Calculated properties

| compound | space group | system | theory | remark | surface energy [J/m²] |
|---|---|---|---|---|---|
| BiMgRb(100) surface | P4/nmm, tetragonal | 9.9 Å thick layer | revTPSS | doubtful: it includes the strain energy of another functional's geometry | 0.37 |
| C2TaV(100) surface | C2/m, monoclinic | 19.4 Å thick layer | vdW-DF | doubtful: it includes the strain energy of another functional's geometry | 1.34 |
| N2VZr2(110) surface | C2/m, monoclinic | 16.4 Å thick layer | r2SCAN+SOC | doubtful: it includes the strain energy of another functional's geometry | 2.74 |
| BiGaSr4(001) surface | C2/c, monoclinic | 12.3 Å thick layer | HSE12 | doubtful: it includes the strain energy of another functional's geometry | 0.44 |
| CdMgSSe(11-20) surface | P3m1, trigonal | 10.4 Å thick layer | PET-MAD-S 1.6+D3(BJ) (machine-learned potential) | - | 0.58 |
| AsRhS(001) surface | P2_13, cubic | 11.5 Å thick layer | HSE | - | 1.24 |
| La6NSe3S2 | C2/m | (010) surface, 12.3 Å film | HSE | doubtful: it includes the strain energy of another functional's geometry | 0.87 |
| As2In5PSb2(100) surface | Imm2, orthorhombic | 8.8 Å thick layer | r2SCAN+SOC | doubtful: it includes the strain energy of another functional's geometry | 0.50 |